InScZnO4 (R3m) by optB86b-vdW -> calculated E<sub>g</sub> (direct) 1.841 eV
trigonal B<sub>4</sub>P<sub>3</sub>As (P3m1), +1.2% [11-20]/[1-100] shear strain by evGW0@r²SCAN -> calculated E<sub>g</sub> (direct) 3.369 eV